First-principles data

crystal, system, method, remark, log10 of the uptake rate on Ta(110) over that on SiO2 (250 °C), log10 of the uptake rate on Ta(110) over that on SiO2 (400 °C), log10 of the uptake rate on Ta(110) over that on SiO2 (550 °C)
bare Ta(110) vs. a-SiO₂ (4.1 OH/nm²), "initial uptake of MoOCl4 with no inhibitor, precursor partial pressure 10 Pa", transition-state theory on r2SCAN+rVV10 (no better than guessing on published processes), "this method missed its lab check on sticking probabilities; first steps on ideal surfaces, not a film's selectivity; one patch of a glass that a learned potential made; the slab has a lower form; this approach missed its lab check on selectivity; uptake on Ta(110) may be too high", 1.2, 1.8, 2.3